DFT results

PBEsol ΔSCF on r2SCAN+rVV10 geometries predicts that a Cl atom (bonded to Si; one of 3 alike) of intact adsorbed SiCl4 on clean β-Si₃N₄(101̄0) surface (surface coverage 0.76 nm⁻²) (remark: not checked against measurements; at best metastable, as a reacted form is lower) has an E_B(Cl 2p3/2) − E_B(Cl 2p3/2, Cl bonded to Si in SiCl₄ gas) of -0.02 eV.
r2SCAN ΔSCF on r2SCAN+rVV10 geometries predicts that a Cl atom (bonded to W, and to Ta of the surface; Cl-W 2.51 Å, Cl-surface Ta 2.46 Å; one of 2 alike) of intact adsorbed WCl5 on bare cubic TaN(100), distorted (coverage 0.65 per nm²) (remark: not checked against measurements; the thin slab distorts; the surface is metastable, as it has a lower form; the slab is probably too thin, so it may be 0.4 eV off) has a BE(Cl 2p3/2) + Φ(adsorbate-free surface) − BE(Cl 2p3/2, Cl bonded to H in HCl gas) of -4.90 eV, a Cl 2p3/2 BE shift, initial-state part (adsorbate-free surface WF added, reference: Cl bonded to H in gas-phase HCl) of -1.07 eV and a Cl 2p3/2 BE shift due to final-state effects, referenced to Cl bound to H in HCl vapor (WF of the adsorbate-free surface added to the BE) of -3.83 eV.
PBEsol ΔSCF on r2SCAN+rVV10 geometries predicts that a Cl atom (in Cl2Si; bonded to Si; one of 2 alike) of the adsorbed product of the step O-H* + O-SiCl3* → (O)2SiCl2* + HCl (earlier: SiCl4 binds at O-H and loses Cl as HCl) on a-InGaZnO₄ with OH coverage of 6.9 nm⁻² (surface coverage 0.86 nm⁻²) (remark: not checked against measurements; one small patch, and a learned potential made the glass; the surface is metastable, as it has a lower form; the product may have lower forms) has an E_B(Cl 2p3/2) − E_B(Cl 2p3/2, Cl bonded to Si in SiCl₄ gas) of -1.93 eV.
HSE06 ΔSCF on r2SCAN+rVV10 geometries predicts that a Cl atom (bonded to Si; one of 2 alike) of intact adsorbed SiHCl3 on clean AlN(101̄0) (surface coverage 1.08 nm⁻²) (remark: not checked against measurements; partly dissociated, with a bond stretched by over 18%; at best metastable, as a reacted form is lower) has an E_B(Cl 2p3/2) − E_B(Cl 2p3/2, Cl bonded to Si in SiHCl₃ gas) of -1.81 eV.
RPBE ΔSCF on r2SCAN+rVV10 geometries gives a Cl atom (bonded to 3 Ta of the surface; one of 3 alike) of reacted SiCl4 (split into ClSi (on Ta) and 3 × Cl (on Ta)) on pristine tantalum (110) substrate (surface coverage 0.81 nm⁻²) (remark: not checked against measurements; other products may be lower) a BE(Cl 2p3/2) + Φ(adsorbate-free surface) − BE(Cl 2p3/2, Cl bonded to Si in SiCl₄ gas) of -2.27 eV.
HSE06 ΔSCF on r2SCAN+rVV10 geometries predicts that a Cl atom (in AlCl2; bonded to Al) of reacted AlCl3 (split into AlCl2 (on O and Zn) and Cl (on Zn)) on hydroxylated wurtzite ZnO(0001), with 5.6 bridging OH per nm² (coverage 0.92 per nm²) (remark: not checked against measurements; the slab has an unscreened polarization field; other products may be lower) has an E_B(Cl 2p3/2) − E_B(Cl 2p3/2, Cl bonded to Al in AlCl₃ gas) of -4.09 eV.
PBEsol ΔSCF on r2SCAN+rVV10 geometries gives a Cl atom (bonded to In; one of 3 alike) of intact adsorbed InCl3 on Si(100)-(2×1) slab with one OH at the same end of every dimer in a row and one H at the opposite end (surface coverage 0.85 nm⁻²) (remark: not checked against measurements; the surface is metastable, as it has a lower form; less sure, as electrons probably drifted into a level that the hole pulls down) an E_B(Cl 2p3/2) − E_B(Cl 2p3/2, Cl bonded to In in InCl₃ gas) of -2.27 eV.
r2SCAN ΔSCF on r2SCAN+rVV10 geometries gives a Cl atom (bonded to Si, and to W of the surface; one of 2 alike) of intact adsorbed Si(nPr)Cl3 on pristine tungsten (110) substrate (surface coverage 0.88 nm⁻²) (remark: not checked against measurements; at best metastable, as a reacted form is lower) a core-level Cl 2p3/2 binding-energy shift (relative to Cl bonded to Si in gaseous Si(nPr)Cl3, after adding the adsorbate-free surface's work function) of -0.72 eV, an initial-state part of the Cl 2p3/2 shift (relative to Cl bonded to Si in gaseous Si(nPr)Cl3, after adding the adsorbate-free surface's work function) of 1.80 eV and a final-state (screening) part of the Cl 2p3/2 shift (relative to Cl bonded to Si in gaseous Si(nPr)Cl3, after adding the adsorbate-free surface's work function) of -2.52 eV.